1. cesium lithium tantalum arsenide Cs4Li3TaAs4 (space group I-42m, tetragonal): r2SCAN+rVV10 ρ 4.91 g/cc, E_compound − E_competing phases -67 meV per atom, E_coh 3.15 eV atom⁻¹